Crystal & Symmetry & Method & Remark & Result & lab value \\
\hline
Sc$_4$Co$_3$Cu & #123 & DFT-r2SCAN & - & real part of the relative permittivity at 633 nm 4.5; absorptive part ε$_2$ of the complex permittivity for 633 nm light 14 & - \\
Mg3Pd3Al & R-3m & DFT-r2SCAN & - & R(450 nm) 43 %; R(550 nm) 74 %; R(633 nm) 81 %; R(650 nm) 81 % & - \\
BaAg2TiF8 & P2/m & DFT-HSE06 & - & computed bandgap 3.73 eV & - \\
Zr$_5$C$_4$O & #71 & DFT-r2SCAN & - & ω$_p$ 4.47 eV; Fermi-surface rms average of v$_F$ 7.16 ×10⁵ m/s; ρλ 18.2 ×10⁻¹⁶ Ω m²; lowest Drude plasma frequency 2.94 eV; ħω_p (max) 5.58 eV; resistivity scaling figure of merit ρλ for the best axis 12.6 ×10⁻¹⁶ Ω m² & - \\
La$_2$RuIrGe$_4$ & #38 & DFT-r2SCAN & - & electric field gradient V$_{zz}$ at Ru -1.05 ×10²¹ V/m²; quadrupole asymmetry parameter for ruthenium 0.41; Ru quadrupolar coupling constant C$_Q$ (absolute value) 11.7 MHz; highest-frequency Ru NQR line 3.40 MHz & - \\
Ca2Pd4AuAs3 & P-4m2 & DFT-r2SCAN & - & Ca 3d partial density of states at the Fermi level per eV per Ca atom 0.34; Pd 4d partial density of states at the Fermi level per eV per Pd atom 0.48; Au 5d partial density of states at the Fermi level per eV per Au atom 0.18; As 4s partial density of states at the Fermi level per eV per As atom 0.071; As 4p partial density of states at the Fermi level per eV per As atom 0.74 & - \\
ScZr$_2$TiN$_4$ & #10 & DFT-r2SCAN & - & ω$_p$ 6.21 eV; Fermi-surface rms average of v$_F$ 7.10 ×10⁵ m/s; ρλ 9.62 ×10⁻¹⁶ Ω m²; lowest Drude plasma frequency 5.92 eV; ħω_p (max) 6.43 eV; resistivity scaling figure of merit ρλ for the best axis 9.11 ×10⁻¹⁶ Ω m² & - \\
Ba$_2$AuZn$_7$ & #115 & DFT-r2SCAN & - & G 9.4 GPa; Young's modulus (Y) 26.3 GPa; ν 0.41; mass density 6.98 g cm⁻³; inverse volume compressibility 45.4 GPa; elastic anisotropy (universal index) 7.6 & - \\
FrCuCl$_3$ & #15 & r2SCAN+rVV10 & - & electron effective mass at 13° from [101] 3.0 m_e; electron effective mass at 23° from [10$\bar{1}$] 22 m_e & - \\
ZnAs & #8 & DFT-r2SCAN & - & imaginary part of the dielectric constant due to interband transitions at 0.5 eV 2.1; imaginary part of the dielectric constant due to interband transitions at 0.75 eV 3.2; imaginary part of the dielectric constant due to interband transitions at 1 eV 4.1; imaginary part of the dielectric constant due to interband transitions at 1.25 eV 5.0; imaginary part of the dielectric constant due to interband transitions at 1.5 eV 6.0; imaginary part of the dielectric constant due to interband transitions at 2 eV 11 & - \\
Rb2CuRhCl6 & Fm-3m & r2SCAN+SOC & - & magnitude of the valence-band spin splitting 0.00 meV; valence-band spin-splitting coefficient α 0.00 eV Å; conduction band spin-splitting energy 0.00 meV; conduction-band spin-splitting coefficient α 0.00 eV Å & - \\
PbGeO3 & Pm-3m & DFT-r2SCAN & - & elastic constant C$_{11}$ 301 GPa; elastic constant C$_{12}$ 139 GPa; elastic constant C$_{44}$ 157 GPa & - \\
C12H8AgN3O5 & P-1 & r2SCAN+rVV10 shifted to the HSE06 gap & - & refractive index for 589 nm light polarised at an angle of 49° to the a-axis 2.66; refractive index for 589 nm light polarised at an angle of 42° to the a-axis 1.45; principal refractive index at 589 nm (axis inclined 40° to c) 2.08 & - \\
LaPt2GaAl & I-4m2 & DFT-r2SCAN & - & per-atom electron population of the occupied La(5d) states 2.0; E$_F$-referenced center of mass of the occupied La 5d partial DOS -2.74 eV; per-atom electron population of the occupied La(4f) states 0.2; E$_F$-referenced center of mass of the occupied La 4f partial DOS -2.03 eV; per-atom electron population of the occupied Pt(5d) states 9.0; E$_F$-referenced center of mass of the occupied Pt 5d partial DOS -3.74 eV & - \\
GaTi$_4$N$_2$S & #187 & DFT-r2SCAN & - & R(450 nm) 47 %; R(550 nm) 56 %; R(633 nm) 55 %; R(650 nm) 55 % & - \\
P$_4$ON$_6$ & #7 & r2SCAN+SOC & - & magnitude of the valence-band spin splitting 1 meV; conduction band spin-splitting energy 1 meV & - \\
C$_{26}$H$_{24}$Cl$_2$CoN$_4$O$_8$ & #2 & r2SCAN+rVV10 & - & Cl quadrupolar coupling constant C$_Q$ (absolute value) 68.4 MHz; highest-frequency Cl NQR line 34.3 MHz & - \\
Sr3AlN3 & P63/m & DFT-r2SCAN & - & hole effective mass in the ab plane 5.3 m_e; c-axis hole effective mass 1.2 m_e & - \\
Cr$_5$SnS$_8$ & #8 & DFT-r2SCAN & - & electric field gradient V$_{zz}$ at Sn -22.7 ×10²¹ V/m²; quadrupole asymmetry parameter for tin 0.71 & - \\
Rb$_2$LiCmCl$_6$ & #225 & r2SCAN+rVV10 & - & depth of the other spin channel's band edge below the valence band maximum 0.47 eV; spin splitting between the conduction band edges 1.05 eV & - \\
Eu-123 (Ba$_2$EuCu$_3$O$_7$) & - & DFT-r2SCAN & metallic, and in good metals electrons carry most of the heat & K/G 1.95; longitudinal wave speed c$_L$ 5.49 km s⁻¹; transverse acoustic velocity 3.03 km s⁻¹; v$_m$ 3.38 km s⁻¹; Θ$_D$ 423 K; minimum lattice thermal conductivity 1.1 W m⁻¹ K⁻¹ & Debye temperature = 255 K (123, local value for Eu atoms only, 151Eu Mössbauer) \\
VNi2Pt & I-4m2 & DFT-r2SCAN & - & L* (CIELAB colour) 87; color coordinate a* -3; yellowness (b*) -2; C*$_{ab}$ 3 & - \\
Ca$_3$GeBr$_8$ & #166 & r2SCAN+rVV10 & - & average Ca Bader charge 1.56 e; average Ge Bader charge 1.01 e; average Br Bader charge -0.71 e & - \\
Ti$_4$ZnBi$_2$ & #140 & DFT-r2SCAN & - & saturation magnetisation μ_0M_s 0.41 T; P(E$_F$) -25 % & - \\
Ge$_5$Si$_{11}$ & #8 & DFT-r2SCAN & - & G 65.3 GPa; Young's modulus (Y) 157 GPa; ν 0.21; mass density 3.34 g cm⁻³; inverse volume compressibility 89.1 GPa; elastic anisotropy (universal index) 0.24 & - \\
Mn$_2$HfWO$_8$ & #65 & r2SCAN+U & - & bulk modulus 161 GPa & - \\
PbBiPuO$_6$ & #163 & DFT-HSE06 & - & computed bandgap 2.46 eV & - \\
PdTeO$_3$ & #11 & r2SCAN+rVV10 & - & elastic constant C$_{46}$ -12.7 GPa & - \\
InCrF$_6$ & #12 & r2SCAN+U+rVV10 & - & Curie temperature T$_C$ 2.6 K; T$_{ord}$ (mean field) 4.6 K; T$_{CW}$ 4.6 K; magnon bandwidth W 1.9 meV; D$_{sw}$ 1.8 meV Å²; exchange stiffness coefficient 0.02 pJ/m & - \\
Sc$_4$Pd$_2$CuIn & #166 & DFT-r2SCAN & - & Cu quadrupolar coupling constant C$_Q$ (absolute value) 6.56 MHz; highest-frequency Cu NQR line 3.28 MHz; electric field gradient V$_{zz}$ at In -2.19 ×10²¹ V/m²; quadrupole asymmetry parameter for indium 0.00; In quadrupolar coupling constant C$_Q$ (absolute value) 40.8 MHz; highest-frequency In NQR line 6.80 MHz & - \\
InRbCs2F6 & Fm-3m, cubic & DFT-r2SCAN & - & formation energy -3.00 eV/atom & - \\
Ga$_4$TeSe$_3$ & #186 & DFT-HSE06 & - & computed bandgap 1.44 eV & - \\